First-principles data

According to DFT (r2SCAN), MoSi2 [P6222, No. 180] (C40 structure, (0001)[-12-10] shear, all other stress components relaxed) (remark: treated as a metal, though r2SCAN gives it a small gap) has a d(Mo–Si) of the most stretched bond at shear strain γ = 0% of 2.567 angstrom, a d(Mo–Si) of the most stretched bond at shear strain γ = 1.4% of 2.578 angstrom, a d(Mo–Si) of the most stretched bond at shear strain γ = 3.5% of 2.596 angstrom, a d(Mo–Si) of the most stretched bond at shear strain γ = 7% of 2.630 angstrom, a d(Mo–Si) of the most stretched bond at shear strain γ = 10.5% of 2.668 angstrom and a d(Mo–Si) of the most stretched bond at shear strain γ = 14% of 2.711 angstrom.